Calculated properties

compound, symmetry, case, method, result
orthorhombic TiVGe₄, "F222, orthorhombic", -0.8% uniaxial strain along [100], GGA-PBE, lattice constant a 4.944 Å; lattice constant b 8.556 Å; lattice constant c 8.747 Å; density 6.989 g/cm³; mean distance to the nearest neighbour 2.610 Å; shortest distance from Ti to its first shell of neighbours 2.609 Å
cubic Cr₃CuAl₂C, "Fd-3m, cubic", -, GGA-PBE, lattice constant a 10.94 Å
hexagonal W₃Mo₅N₈, "P-6m2, hexagonal", +1.5% uniaxial strain along [0001], r²SCAN, lattice constant a 2.837 Å; lattice constant c 23.34 Å; density 11.68 g/cm³; mean distance to the nearest neighbour 2.165 Å; shortest distance from W to its first shell of neighbours 2.141 Å; longest distance from W to its first shell of neighbours 2.282 Å
orthorhombic WRuO₄, "Cmmm, orthorhombic", -0.75% biaxial strain in the (100) plane, GGA-PBEsol, lattice constant a 6.775 Å; lattice constant b 6.779 Å; lattice constant c 2.759 Å; density 9.144 g/cm³; mean distance to the nearest neighbour 1.945 Å; shortest distance from O to its first shell of neighbours 1.924 Å
tetragonal HfPtSiP, "P4/nmm, tetragonal", -, GGA-PBEsol, lattice constant a 3.695 Å; lattice constant c 9.166 Å; density 11.48 g/cm³; mean distance to the nearest neighbour 2.609 Å
orthorhombic TaNbO₄, "Cmmm, orthorhombic", at 3 GPa, GGA-PBEsol, lattice constant a 6.947 Å; lattice constant b 6.956 Å; lattice constant c 2.867 Å; density 8.098 g/cm³; mean distance to the nearest neighbour 2.003 Å; shortest distance from O to its first shell of neighbours 1.990 Å
rhombohedral GaSc₃O₆, "R3, rhombohedral", -1% biaxial strain in the (0001) plane, r²SCAN, lattice constant a 5.210 Å; lattice constant c 14.20 Å; density 4.488 g/cm³; mean distance to the nearest neighbour 2.006 Å; shortest distance from Ga to its first shell of neighbours 1.953 Å; longest distance from Ga to its first shell of neighbours 2.088 Å
trigonal LiTi₃S₆, "P-3m1, trigonal", -, PBE+D3(BJ), lattice constant a 3.366 Å; lattice constant c 17.15 Å; density 3.384 g/cm³; mean distance to the nearest neighbour 2.422 Å; shortest distance from Li to its first shell of neighbours 2.495 Å; longest distance from Li to its first shell of neighbours 2.495 Å